Simulation summary

formula  space group  functional  result
rhombohedral Y2SnS  #166  WC  volume per atom 24.0 Å3/atom
tetragonal BeTe (beryllium telluride)  #136  r2SCAN+rVV10  ΔE relative to the ZB phase 76.59 meV per atom